[r2SCAN] amorphous InGaZnO4 cooled from the melt at 3 K/ps, O atom (bonded to 1 In, 1 Ga and 1 Zn; 3.49 Å from the defect) at an O vacancy holding one H (charge -1; as H on metal; the missing O was bonded to 1 Ga and 2 Zn; nearest metals Ga at 1.8 Å, Zn at 2.0 Å, Zn at 2.7 Å, Ga at 3.0 Å and Ga at 3.3 Å) (remark: not checked against measurements; a learned potential made the glass; metals trap two of the electrons, and in HSE06 such forms are almost never as stable as charge +1; includes a lasting rearrangement of the glass; without the cell's charged background, about 0.2 eV higher per unit of positive charge; with the core hole its sign may differ): initial-state O 1s core-level shift (CLS) from the mean O binding energy in the defect-free film = -0.67 eV, initial-state O 1s core-level shift (CLS) from the same atom's binding energy in the pristine structure = -0.24 eV
[r2SCAN] non-crystalline In–Ga–Zn oxide with [In]:[Ga]:[Zn] = 2:3:1, O atom (bonded to 1 In, 1 Ga and 1 Zn; 3.52 Å from the defect) at an O vacancy holding one H (charge +1; as H on metal; the missing O was bonded to 2 In, 1 Ga and 1 Zn; nearest metals Ga at 1.8 Å, In at 2.1 Å, Zn at 2.5 Å, In at 2.5 Å and In at 3.6 Å) (remark: not checked against measurements; a learned potential made the glass; without the cell's charged background, about 0.2 eV higher per unit of positive charge; with the core hole its sign may differ): initial-state O 1s core-level shift (CLS) from the mean O binding energy in the defect-free film = 0.25 eV, initial-state O 1s core-level shift (CLS) from the same atom's binding energy in the pristine structure = 0.09 eV
[r2SCAN] amorphous indium-gallium oxide (1:1 In:Ga), O atom (bonded to 2 In and 1 Ga; 3.15 Å from the defect) at an O vacancy holding two H (charge +2; as one H on metal and a hydroxyl; the missing O was bonded to 1 In and 2 Ga; nearest metals Ga at 1.6 Å, In at 2.1 Å, Ga at 2.7 Å, Ga at 3.0 Å and In at 3.2 Å) (remark: not checked against measurements; a learned potential made the glass; without the cell's charged background, about 0.2 eV higher per unit of positive charge; with the core hole its sign may differ): initial-state O 1s core-level shift (CLS) from the mean O binding energy in the defect-free film = -0.34 eV, initial-state O 1s core-level shift (CLS) from the same atom's binding energy in the pristine structure = 0.07 eV
[r2SCAN] non-crystalline In–Ga–Zn oxide with [In]:[Ga]:[Zn] = 4:2:3, O atom (bonded to 1 In, 1 Ga and 1 Zn; 2.80 Å from the defect) at interstitial H (charge -1; as H on metal; nearest metals Zn at 1.7 Å, In at 2.0 Å, Ga at 2.5 Å, Zn at 3.0 Å and In at 3.1 Å) (remark: not checked against measurements; a learned potential made the glass; usually not the lowest form at this charge; includes a lasting rearrangement of the glass; without the cell's charged background, about 0.2 eV higher per unit of positive charge; with the core hole its sign may differ): initial-state O 1s core-level shift (CLS) from the mean O binding energy in the defect-free film = -0.30 eV, initial-state O 1s core-level shift (CLS) from the same atom's binding energy in the pristine structure = -0.34 eV
[r2SCAN] non-crystalline In–Ga–Zn oxide with [In]:[Ga]:[Zn] = 2:1:1, O atom (neighbours Ga at 1.84 Å (which has 4 O), Zn at 2.01 Å (4 O), In at 2.10 Å (5 O); 2.46 Å from the defect) at an O vacancy (charge +2; the missing O was bonded to 2 In and 1 Zn; nearest metals In at 2.2 Å, Zn at 2.4 Å, In at 2.4 Å, In at 3.1 Å and Zn at 3.2 Å) (remark: not checked against measurements; a learned potential made the glass; without the cell's charged background, about 0.2 eV higher per unit of positive charge; with the core hole its sign may differ): initial-state O 1s core-level shift (CLS) from the mean O binding energy in the defect-free film = 0.17 eV, initial-state O 1s core-level shift (CLS) from the same atom's binding energy in the pristine structure = 0.46 eV
[r2SCAN] non-crystalline In–Ga–Zn oxide with [In]:[Ga]:[Zn] = 3:1:1, O atom (bonded to 3 In and 1 Zn; 3.22 Å from the defect) at an O vacancy (charge 0; the missing O was bonded to 3 In; nearest metals In at 1.7 Å, In at 1.8 Å, In at 2.2 Å, In at 3.2 Å and Ga at 3.6 Å) (remark: not checked against measurements; a learned potential made the glass; with the core hole its sign may differ): initial-state O 1s core-level shift (CLS) from the mean O binding energy in the defect-free film = -0.11 eV, initial-state O 1s core-level shift (CLS) from the same atom's binding energy in the pristine structure = 0.22 eV
[r2SCAN] non-crystalline In–Ga–Zn oxide with [In]:[Ga]:[Zn] = 5:1:3, O atom (bonded to 3 In and 1 Zn; 3.41 Å from the defect) at an O vacancy (charge 0; the missing O was bonded to 4 In; nearest metals In at 1.7 Å, In at 1.9 Å, In at 2.1 Å, In at 2.6 Å and Zn at 3.2 Å) (remark: not checked against measurements; a learned potential made the glass; it may ionize in a larger cell; with the core hole its sign may differ): initial-state O 1s core-level shift (CLS) from the mean O binding energy in the defect-free film = 0.28 eV, initial-state O 1s core-level shift (CLS) from the same atom's binding energy in the pristine structure = 0.40 eV
[r2SCAN] amorphous In2O3, O atom (bonded to 4 In; to 3 In without the defect; 3.78 Å from the defect) at an O vacancy (charge +2; the missing O was bonded to 4 In; nearest metals In at 2.2 Å, In at 2.3 Å, In at 2.3 Å, In at 2.7 Å and In at 3.6 Å) (remark: not checked against measurements; a learned potential made the glass; includes a lasting rearrangement of the glass; without the cell's charged background, about 0.2 eV higher per unit of positive charge; with the core hole its sign may differ): initial-state O 1s core-level shift (CLS) from the mean O binding energy in the defect-free film = -0.03 eV, initial-state O 1s core-level shift (CLS) from the same atom's binding energy in the pristine structure = 0.03 eV
[r2SCAN] non-crystalline In–Ga–Zn oxide with [In]:[Ga]:[Zn] = 3:1:2, O atom (bonded to 2 In and 1 Ga; 3.57 Å from the defect) at an O vacancy holding one H (charge +1; as H on metal; the missing O was bonded to 4 In; nearest metals In at 2.0 Å, In at 2.3 Å, In at 2.4 Å, In at 2.4 Å and In at 3.4 Å) (remark: not checked against measurements; a learned potential made the glass; the structure isn't a minimum in HSE06; includes a lasting rearrangement of the glass; without the cell's charged background, about 0.2 eV higher per unit of positive charge; with the core hole its sign may differ): initial-state O 1s core-level shift (CLS) from the mean O binding energy in the defect-free film = -0.03 eV, initial-state O 1s core-level shift (CLS) from the same atom's binding energy in the pristine structure = 0.34 eV
[r2SCAN] amorphous indium-zinc oxide (1:3 In:Zn), O atom (bonded to 1 In and 3 Zn; 3.44 Å from the defect) at interstitial H (charge -1; as a hydroxyl; nearest metals Zn at 2.2 Å, Zn at 2.3 Å, Zn at 2.4 Å, Zn at 2.6 Å and In at 2.8 Å) (remark: not checked against measurements; a learned potential made the glass; it may ionize in a larger cell; metals trap two of the electrons, and in HSE06 such forms are almost never as stable as charge +1; without the cell's charged background, about 0.2 eV higher per unit of positive charge; with the core hole its sign may differ): initial-state O 1s core-level shift (CLS) from the mean O binding energy in the defect-free film = -0.25 eV, initial-state O 1s core-level shift (CLS) from the same atom's binding energy in the pristine structure = -0.23 eV
[r2SCAN] amorphous indium-gallium oxide (3:1 In:Ga), O atom (bonded to 2 In and 1 Ga; 2.74 Å from the defect) at an O vacancy (charge 0; the missing O was bonded to 3 In and 1 Ga; nearest metals In at 1.9 Å, In at 2.2 Å, In at 2.5 Å, Ga at 3.1 Å and Ga at 3.5 Å) (remark: not checked against measurements; a learned potential made the glass; it may ionize in a larger cell; includes a lasting rearrangement of the glass; with the core hole its sign may differ): initial-state O 1s core-level shift (CLS) from the mean O binding energy in the defect-free film = -0.17 eV, initial-state O 1s core-level shift (CLS) from the same atom's binding energy in the pristine structure = 0.19 eV
[r2SCAN] non-crystalline In–Ga–Zn oxide with [In]:[Ga]:[Zn] = 5:1:6, O atom (bonded to 2 In and 1 Zn; 3.30 Å from the defect) at an O vacancy (charge 0; the missing O was bonded to 1 In, 1 Ga and 2 Zn; nearest metals Ga at 1.7 Å, In at 1.8 Å, Zn at 1.9 Å, Zn at 2.8 Å and Zn at 2.9 Å) (remark: not checked against measurements; a learned potential made the glass; with the core hole its sign may differ): initial-state O 1s core-level shift (CLS) from the mean O binding energy in the defect-free film = -0.18 eV, initial-state O 1s core-level shift (CLS) from the same atom's binding energy in the pristine structure = -0.02 eV
[r2SCAN] non-crystalline In–Ga–Zn oxide with [In]:[Ga]:[Zn] = 1:1:2, O atom (bonded to 2 Ga and 1 Zn; 2.69 Å from the defect) at interstitial H (charge -1; as a hydroxyl; nearest metals Ga at 2.4 Å, In at 2.6 Å, Zn at 2.9 Å, Ga at 3.1 Å and Ga at 3.3 Å) (remark: not checked against measurements; a learned potential made the glass; metals trap two of the electrons, and in HSE06 such forms are almost never as stable as charge +1; includes a lasting rearrangement of the glass; without the cell's charged background, about 0.2 eV higher per unit of positive charge; with the core hole its sign may differ): initial-state O 1s core-level shift (CLS) from the mean O binding energy in the defect-free film = 0.12 eV, initial-state O 1s core-level shift (CLS) from the same atom's binding energy in the pristine structure = -0.03 eV
[r2SCAN] non-crystalline In–Ga–Zn oxide with [In]:[Ga]:[Zn] = 1:4:1, O atom (bonded to 1 In, 1 Ga and 1 Zn; 2.90 Å from the defect) at an O vacancy holding one H (charge +1; as H on metal; the missing O was bonded to 3 Ga; nearest metals Ga at 1.8 Å, Ga at 2.3 Å, Ga at 2.8 Å, Ga at 3.0 Å and Ga at 3.1 Å) (remark: not checked against measurements; a learned potential made the glass; without the cell's charged background, about 0.2 eV higher per unit of positive charge; with the core hole its sign may differ): initial-state O 1s core-level shift (CLS) from the mean O binding energy in the defect-free film = -0.23 eV, initial-state O 1s core-level shift (CLS) from the same atom's binding energy in the pristine structure = 0.08 eV
[r2SCAN] amorphous indium-zinc oxide (1:1 In:Zn), O atom (bonded to 3 In and 1 Zn; 3.98 Å from the defect) at an O vacancy holding two H (charge +2; as one H on metal and a hydroxyl; the missing O was bonded to 3 In and 1 Zn; nearest metals Zn at 1.9 Å, In at 2.2 Å, In at 2.2 Å, In at 2.7 Å and Zn at 3.3 Å) (remark: not checked against measurements; a learned potential made the glass; the structure isn't a minimum in HSE06; without the cell's charged background, about 0.2 eV higher per unit of positive charge; with the core hole its sign may differ): initial-state O 1s core-level shift (CLS) from the mean O binding energy in the defect-free film = 0.47 eV, initial-state O 1s core-level shift (CLS) from the same atom's binding energy in the pristine structure = -0.06 eV
[r2SCAN] amorphous In-Ga-Zn oxide (In:Ga:Zn = 10:1:1), O atom (bonded to 4 In; 3.87 Å from the defect) at an O vacancy (charge 0; the missing O was bonded to 2 In and 1 Ga; nearest metals In at 1.7 Å, In at 1.8 Å, Ga at 2.2 Å, In at 3.6 Å and Zn at 3.8 Å) (remark: not checked against measurements; a learned potential made the glass; it may ionize in a larger cell; with the core hole its sign may differ): initial-state O 1s core-level shift (CLS) from the mean O binding energy in the defect-free film = 0.34 eV, initial-state O 1s core-level shift (CLS) from the same atom's binding energy in the pristine structure = 0.09 eV
[r2SCAN] non-crystalline In–Ga–Zn oxide with [In]:[Ga]:[Zn] = 1:1:4, O atom (neighbours Zn at 1.95 Å (which has 3 O), Zn at 1.95 Å (4 O), In at 2.17 Å (5 O), In at 2.29 Å (5 O); 3.07 Å from the defect) at an O vacancy holding one H (charge +1; as H on metal; the missing O was bonded to 4 Zn; nearest metals Zn at 1.9 Å, Zn at 2.1 Å, Zn at 2.4 Å, Zn at 2.8 Å and Zn at 2.9 Å) (remark: not checked against measurements; a learned potential made the glass; without the cell's charged background, about 0.2 eV higher per unit of positive charge; with the core hole its sign may differ): initial-state O 1s core-level shift (CLS) from the mean O binding energy in the defect-free film = 0.90 eV, initial-state O 1s core-level shift (CLS) from the same atom's binding energy in the pristine structure = 0.45 eV
[r2SCAN] amorphous gallium-zinc oxide (1:1 Ga:Zn), O atom (bonded to 1 Ga and 3 Zn; to 1 Ga and 2 Zn without the defect; 2.68 Å from the defect) at an O vacancy holding one H (charge -1; as H on metal; the missing O was bonded to 2 Ga and 1 Zn; nearest metals Ga at 1.9 Å, Zn at 1.9 Å, Ga at 2.4 Å, Zn at 3.2 Å and Ga at 3.3 Å) (remark: not checked against measurements; a learned potential made the glass; metals trap two of the electrons, and in HSE06 such forms are almost never as stable as charge +1; without the cell's charged background, about 0.2 eV higher per unit of positive charge; with the core hole its sign may differ): initial-state O 1s core-level shift (CLS) from the mean O binding energy in the defect-free film = -0.24 eV, initial-state O 1s core-level shift (CLS) from the same atom's binding energy in the pristine structure = 0.04 eV
[r2SCAN] amorphous indium-zinc oxide (5:1 In:Zn), O atom (bonded to 3 In and 1 Zn; to 3 In without the defect; 3.64 Å from the defect) at interstitial H (charge -1; as a hydroxyl; nearest metals In at 2.4 Å, In at 2.6 Å, In at 2.6 Å, In at 2.9 Å and In at 3.0 Å) (remark: not checked against measurements; a learned potential made the glass; it may ionize in a larger cell; metals trap two of the electrons, and in HSE06 such forms are almost never as stable as charge +1; includes a lasting rearrangement of the glass; without the cell's charged background, about 0.2 eV higher per unit of positive charge; with the core hole its sign may differ): initial-state O 1s core-level shift (CLS) from the mean O binding energy in the defect-free film = -0.93 eV, initial-state O 1s core-level shift (CLS) from the same atom's binding energy in the pristine structure = -0.66 eV
[r2SCAN] amorphous Ga2O3, O atom (neighbours Ga at 1.82 Å (which has 4 O), Ga at 1.88 Å (5 O), Ga at 1.97 Å (6 O)), defect-free, quenched sample 2 (remark: not checked against measurements; a learned potential made the glass): initial-state O 1s core-level shift (CLS) from the mean O binding energy in the defect-free film = 0.14 eV
[r2SCAN] amorphous indium-gallium oxide (1:5 In:Ga), O atom (bonded to 3 Ga; 1.99 Å from the defect) at interstitial H (charge +1; as a hydroxyl; nearest metals Ga at 2.4 Å, Ga at 2.6 Å, In at 2.7 Å, Ga at 2.9 Å and Ga at 3.6 Å) (remark: not checked against measurements; a learned potential made the glass; without the cell's charged background, about 0.2 eV higher per unit of positive charge; with the core hole its sign may differ): initial-state O 1s core-level shift (CLS) from the mean O binding energy in the defect-free film = -0.13 eV, initial-state O 1s core-level shift (CLS) from the same atom's binding energy in the pristine structure = 0.10 eV
[r2SCAN] non-crystalline In–Ga–Zn oxide with [In]:[Ga]:[Zn] = 4:1:1, O atom (bonded to 3 In; 2.77 Å from the defect) at an O vacancy holding one H (charge -1; as H on metal; the missing O was bonded to 3 In and 1 Zn; nearest metals Ga at 1.7 Å, In at 1.7 Å, In at 2.5 Å, In at 2.9 Å and Zn at 3.2 Å) (remark: not checked against measurements; a learned potential made the glass; metals trap two of the electrons, and in HSE06 such forms are almost never as stable as charge +1; without the cell's charged background, about 0.2 eV higher per unit of positive charge; with the core hole its sign may differ): initial-state O 1s core-level shift (CLS) from the mean O binding energy in the defect-free film = -0.71 eV, initial-state O 1s core-level shift (CLS) from the same atom's binding energy in the pristine structure = -0.03 eV
[r2SCAN] non-crystalline In–Ga–Zn oxide with [In]:[Ga]:[Zn] = 2:2:1, O atom (bonded to 2 In and 1 Ga; 2.77 Å from the defect) at interstitial H (charge -1; as H on metal; nearest metals Zn at 1.7 Å, Ga at 1.7 Å, Ga at 3.1 Å, Ga at 3.4 Å and Zn at 3.5 Å) (remark: not checked against measurements; a learned potential made the glass; usually not the lowest form at this charge; without the cell's charged background, about 0.2 eV higher per unit of positive charge; with the core hole its sign may differ): initial-state O 1s core-level shift (CLS) from the mean O binding energy in the defect-free film = -0.30 eV, initial-state O 1s core-level shift (CLS) from the same atom's binding energy in the pristine structure = 0.02 eV
[r2SCAN] non-crystalline In–Ga–Zn oxide with [In]:[Ga]:[Zn] = 2:1:3, O atom (bonded to 3 In and 2 Zn; 2.63 Å from the defect) at interstitial H (charge -1; as H on metal; nearest metals Zn at 1.6 Å, Zn at 1.7 Å, In at 2.9 Å, In at 3.1 Å and Zn at 3.3 Å) (remark: not checked against measurements; a learned potential made the glass; usually not the lowest form at this charge; without the cell's charged background, about 0.2 eV higher per unit of positive charge; with the core hole its sign may differ): initial-state O 1s core-level shift (CLS) from the mean O binding energy in the defect-free film = 0.17 eV, initial-state O 1s core-level shift (CLS) from the same atom's binding energy in the pristine structure = -0.21 eV
[r2SCAN] non-crystalline In–Ga–Zn oxide with [In]:[Ga]:[Zn] = 2:1:2, O atom (bonded to 2 In and 1 Zn; to 2 In, 1 Ga and 1 Zn without the defect; 3.72 Å from the defect) at interstitial H (charge -1; as a hydroxyl; nearest metals In at 2.6 Å, In at 2.6 Å, Zn at 2.7 Å, Zn at 2.8 Å and Zn at 3.0 Å) (remark: not checked against measurements; a learned potential made the glass; it may ionize in a larger cell; metals trap two of the electrons, and in HSE06 such forms are almost never as stable as charge +1; includes a lasting rearrangement of the glass; without the cell's charged background, about 0.2 eV higher per unit of positive charge; with the core hole its sign may differ): initial-state O 1s core-level shift (CLS) from the mean O binding energy in the defect-free film = -0.56 eV, initial-state O 1s core-level shift (CLS) from the same atom's binding energy in the pristine structure = -1.02 eV
[r2SCAN] amorphous indium-zinc oxide (1:2 In:Zn), O atom (bonded to 1 In and 3 Zn; 3.22 Å from the defect) at interstitial H (charge -1; as a hydroxyl; nearest metals Zn at 2.5 Å, Zn at 2.5 Å, In at 2.5 Å, Zn at 2.6 Å and Zn at 2.8 Å) (remark: not checked against measurements; a learned potential made the glass; metals trap two of the electrons, and in HSE06 such forms are almost never as stable as charge +1; without the cell's charged background, about 0.2 eV higher per unit of positive charge; with the core hole its sign may differ): initial-state O 1s core-level shift (CLS) from the mean O binding energy in the defect-free film = 0.49 eV, initial-state O 1s core-level shift (CLS) from the same atom's binding energy in the pristine structure = -0.18 eV